Simulation summary

We ran r2SCAN+rVV10 on the band of the O-H stretch of OH bonded to B (one mode per cell) at the reacting site before the step B-O-H* + Hf(NMe2)4 → B-O-Hf(NMe2)3* + HNMe2 (earlier: BCl3 binds at O-H and loses Cl as HCl, then H2O replaces the grafted group's Cl with OH, releasing HCl (twice)) on α-cristobalite SiO2(101) with 4.9 single silanols per nm² (1.6 nm² cell) (remark: such values missed their lab check in r2SCAN+rVV10) and found that its harmonic normal-mode frequency is 3808 1/cm, its Morse estimate of the anharmonic vibrational wave number is 3624 1/cm and its harmonic frequency of the deuterated isotopologue (D replacing H) is 2772 1/cm.